DFT results

1. AsFeHfLi (space group F-43m): r2SCAN+rVV10 bulk modulus 156 GPa
2. γ-CMo (space group P-6m2): r2SCAN bulk modulus 364 GPa
3. InScSe2 (space group R-3m): r2SCAN bulk modulus 45 GPa
4. NaPtSSe (space group C2/m): r2SCAN+rVV10 bulk modulus 45 GPa
5. AlTeZr (space group P4/nmm): r2SCAN+rVV10 bulk modulus 90 GPa
6. AlKO2 (space group Pna2_1): r2SCAN+rVV10 bulk modulus 76 GPa
7. AgCdGaTe3 (space group Cm): r2SCAN+rVV10 bulk modulus 46 GPa
8. ZrSiO4 (space group I41/amd): PBEsol bulk modulus 220 GPa [measured: bulk modulus = 227 GPa (zircon, single crystal, 298 K, assumed K' of 6.5; data considered anomalous, high-pressure X-ray diffraction)]